First-principles data

[DFT-HSE06] SrBAsO5 [P3_1]: net spin moment = 0.00 μB/atom
[DFT-r2SCAN] LaMg11Rh [C2/m]: net spin moment = 0.00 μB/atom